Simulation summary

Calculations on triclinic C16H12N8Te2 [#2] with SCAN0 yield a theoretical band-gap energy of 3.65 eV.